crystal; case; method; remark; out-of-plane IR intensity per cell [km/mol]
hydroxylated α-cristobalite SiO2(101) (single silanols, 4.9 OH/nm²); band of the antisymmetric Hf-Cl stretch of Cl bonded to Hf (one mode per cell) at the reacting site after the step Mg-O-H* + HfCl4 → Mg-O-HfCl3* + HCl (earlier: MgCp2 binds at O-H and loses Cp as CpH, then H2O replaces the grafted group's Cp with OH, releasing CpH), 1.6 nm² cell; r²SCAN+rVV10; "not checked against measurements; the product may have lower forms; less sure, as it couples to atoms that were held"; 49